Computed values

Within ωB97M-V//ωB97X-D3(BJ), the gas-phase dissociation Zr(MeCp)2Me⁺ → Zr(MeCp)2 + CH3⁺ (remark: not checked against measurements) is found to have an energy change on dissociation at 0 K of 7.19 eV. the gas-phase dissociation MnI(CO)3⁺ → Mn(CO)3⁺ + I was studied in ωB97M-V//ωB97X-D3(BJ) (remark: not checked against measurements; far from the other functionals), where its energy change on dissociation at 0 K equals 2.37 eV. Within ωB97M-V//ωB97X-D3(BJ), the dissociation of gaseous TaOCl₃⁺ into TaCl₃ and O⁺ (remark: not checked against measurements; a ground state's spin is unsure; spin-contaminated) is found to have an energy change on dissociation at 0 K of 10.33 eV. Within ωB97M-V//ωB97X-D3(BJ), the gas-phase dissociation Ti(SiH3)Cl3⁺ (rearranged) → Ti(SiH3)Cl2 + Cl⁺ (remark: not checked against measurements) is found to have an energy change on dissociation at 0 K of 9.49 eV. the MoCl₂⁻ + NH₂ dissociation channel of gas-phase MoCl₂(NH₂)⁻ was studied in ωB97M-V//ωB97X-D3(BJ) (remark: not checked against measurements), where its energy change on dissociation at 0 K equals 2.84 eV. Within ωB97M-V//ωB97X-D3(BJ), the gas-phase dissociation Sb(OEt)⁺ → Sb + OEt⁺ (rearranged) (remark: not checked against measurements) is found to have an energy change on dissociation at 0 K of 1.18 eV. Within ωB97M-V//ωB97X-D3(BJ), the gas-phase dissociation In(NMe2)⁻ → In⁻ + NMe2 (remark: not checked against measurements; an atom's spin-orbit lowering may be too small; more diffuse functions might bind the anion more) is found to have an energy change on dissociation at 0 K of 2.30 eV. the gas-phase dissociation Ir(C2H4)⁻ → Ir⁻ + C2H4 was studied in ωB97M-V//ωB97X-D3(BJ) (remark: not checked against measurements; unsure, as CCSD(T) disagrees; a ground state's spin is unsure; spin-contaminated), where its energy change on dissociation at 0 K equals 0.99 eV. Within ωB97M-V//ωB97X-D3(BJ), the dissociation of gas-phase TiF(NH₂)⁺ into Ti(NH₂)⁺ and F (remark: not checked against measurements) is found to have an energy change on dissociation at 0 K of 5.64 eV. the gas-phase dissociation SnMe3(NHtBu)⁻ → SnMe3⁻ + NHtBu was studied in ωB97M-V//ωB97X-D3(BJ) (remark: not checked against measurements; the ion is at best metastable), where its energy change on dissociation at 0 K equals 0.94 eV. the gas-phase dissociation TeH(OMe)⁻ → TeH + OCH3⁻ was studied in ωB97M-V//ωB97X-D3(BJ) (remark: not checked against measurements), where its energy change on dissociation at 0 K equals 1.19 eV. the gas-phase dissociation Me2S⁺ → SMe⁺ + CH3 (parent molecule: dimethyl sulfide) was studied in ωB97M-V//ωB97X-D3(BJ) (remark: not checked against measurements), where its energy change on dissociation at 0 K equals 3.74 eV. the gas-phase dissociation Te(OH)2⁻ → Te(OH)⁻ + OH was studied in ωB97M-V//ωB97X-D3(BJ) (remark: not checked against measurements), where its energy change on dissociation at 0 K equals 2.03 eV. Within ωB97M-V//ωB97X-D3(BJ), the AlCl₂⁺ + NSi₂H₆ dissociation channel of isolated AlCl₂(NSi₂H₆)⁺ (remark: not checked against measurements) is found to have an energy change on dissociation at 0 K of 3.12 eV. Within ωB97M-V//ωB97X-D3(BJ), the gas-phase dissociation ZrCl3(OAc)⁺ → ZrCl2(OAc) + Cl⁺ (remark: not checked against measurements) is found to have an energy change on dissociation at 0 K of 7.35 eV. the gas-phase dissociation Si3Cl8⁻ → SiCl3SiCl2SiCl2⁻ + Cl (parent molecule: octachlorotrisilane) was studied in ωB97M-V//ωB97X-D3(BJ) (remark: not checked against measurements), where its energy change on dissociation at 0 K equals 2.82 eV. Within ωB97M-V//ωB97X-D3(BJ), the dissociation of C₂F₅I⁺ into CF₂I and CF₃⁺ in the gas phase (parent molecule: pentafluoroiodoethane) (remark: not checked against measurements) is found to have an energy change on dissociation at 0 K of 2.72 eV. Within ωB97M-V//ωB97X-D3(BJ), the dissociation of CF₃CH₂OCF₂CHF₂⁺ into CHF₂CF₂OCH₂ and CF₃⁺ in the gas phase (parent molecule: 1,1,2,2-tetrafluoroethyl 2,2,2-trifluoroethyl ether) (remark: not checked against measurements) is found to have an energy change on dissociation at 0 K of 1.98 eV. Within ωB97M-V//ωB97X-D3(BJ), the gas-phase dissociation MnCl(CO)5⁻ → MnCl(CO)4⁻ + CO (remark: not checked against measurements) is found to have an energy change on dissociation at 0 K of 0.16 eV. the gas-phase dissociation SiCl2(OMe2)⁻ (in loosely held pieces) → SiCl(OMe2)⁻ (as loosely held pieces) + Cl was studied in ωB97M-V//ωB97X-D3(BJ) (remark: not checked against measurements), where its energy change on dissociation at 0 K equals 4.53 eV. the Hf(OH)⁺ + OH dissociation channel of isolated Hf(OH)₂⁺ was studied in ωB97M-V//ωB97X-D3(BJ) (remark: not checked against measurements; spin-contaminated), where its energy change on dissociation at 0 K equals 5.37 eV. the gas-phase dissociation Rh(Me-amd)(C2H4)2⁺ → Rh(Me-amd)(C2H4) + C2H4⁺ (Me-amd: N,N'-dimethylacetamidinato) was studied in ωB97M-V//ωB97X-D3(BJ) (remark: not checked against measurements), where its energy change on dissociation at 0 K equals 5.09 eV. Within ωB97M-V//ωB97X-D3(BJ), the ZrCl⁺ + NH₂ dissociation channel of isolated ZrCl(NH₂)⁺ (remark: not checked against measurements) is found to have an energy change on dissociation at 0 K of 4.48 eV. Within ωB97M-V//ωB97X-D3(BJ), the gas-phase dissociation RuF2(CO)⁻ → RuF(CO)⁻ + F (remark: not checked against measurements) is found to have an energy change on dissociation at 0 K of 4.80 eV. Within ωB97M-V//ωB97X-D3(BJ), VO⁻ formation by gas-phase elimination of atomic F from VOF⁻ (remark: not checked against measurements) is found to have an energy change on dissociation at 0 K of 6.15 eV. the gas-phase dissociation InMe2(acac)⁻ → InMe2⁻ + acac (acac: acetylacetonato) was studied in ωB97M-V//ωB97X-D3(BJ) (remark: not checked against measurements), where its energy change on dissociation at 0 K equals 3.07 eV. the gas-phase reaction SnBr₄⁻ → SnBr₃ + Br⁻ was studied in ωB97M-V//ωB97X-D3(BJ) (remark: not checked against measurements), where its energy change on dissociation at 0 K equals 2.21 eV. the gas-phase dissociation SnMe2(OMe)2⁺ → SnMe2(OMe)⁺ + OCH3 was studied in ωB97M-V//ωB97X-D3(BJ) (remark: not checked against measurements), where its energy change on dissociation at 0 K equals 1.25 eV. Within ωB97M-V//ωB97X-D3(BJ), the GeCl₃⁺ + SiCl₃ dissociation channel of isolated Ge(SiCl₃)Cl₃⁺ (remark: not checked against measurements) is found to have an energy change on dissociation at 0 K of 1.45 eV. Within ωB97M-V//ωB97X-D3(BJ), the gas-phase dissociation RuMeCl2⁻ → RuMeCl + Cl⁻ (remark: not checked against measurements; a ground state's spin is unsure) is found to have an energy change on dissociation at 0 K of 2.66 eV. Within ωB97M-V//ωB97X-D3(BJ), the gas-phase dissociation GeMeF2⁺ → GeMeF + F⁺ (remark: not checked against measurements) is found to have an energy change on dissociation at 0 K of 12.98 eV. Within ωB97M-V//ωB97X-D3(BJ), the gas-phase dissociation SnMe2I2⁻ → SnMe2I + I⁻ (remark: not checked against measurements) is found to have an energy change on dissociation at 0 K of 1.37 eV.